Computed values

[r2SCAN+rVV10 with HSE06 band edges] monoclinic As2Se3 (P21/c), Ni interstitial defect (remark: a lower state may be missing; a charge may not be stable; a further charge may be stable): lowest stable charge state = -2 e
[r2SCAN with HSE06 band edges] fluorite CaF2, Pt interstitial defect (remark: a lower state may be missing; a further charge may be stable): lowest stable charge state = -2 e
[r2SCAN+rVV10 with HSE06 band edges] Al4Sb3As (P-43m), Rh at the Al position, ordered alloy (remark: a further charge may be stable): lowest stable charge state = -1 e
[HSE] tetragonal BaTiO3 (P4mm), Pd at the Ti position (remark: the perfect host is probably unstable at 0 K; a further charge may be stable; a lower state may be missing): lowest stable charge state = -3 e
[HSE] clausthalite (PbSe), Cr interstitial defect (remark: a lower state may be missing; a further charge may be stable; this method missed its lab check): lowest stable charge state = 0.00 e
[r2SCAN+rVV10 with HSE06 band edges] Mg3CdTe4 (P-43m), Cl interstitial defect, ordered alloy (remark: a lower state may be missing; a further charge may be stable): lowest stable charge state = -1 e
[HSE] sphalerite-type CdTe, Pb at the Cd position (remark: a further charge may be stable): lowest stable charge state = 0.00 e
[HSE] luzonite Ga3AlAs4 (P-43m), Ni at the Ga position, ordered alloy (remark: a charge may not be stable; this method missed its lab check): lowest stable charge state = -2 e